We ran DFT-LDA on WSiC<sub>2</sub> (space group Pmc2<sub>1</sub>) (on the lattice of TiSiC2) and found that its electronic DOS in a window of about ±0.2 eV centered on the Fermi energy is 0.361 states/eV per atom.